Computed values

Compound  Space group  Functional  Average volume per atom [Å3/atom]
orthorhombic Ga3P2As  Immm, orthorhombic  r²SCAN  17.5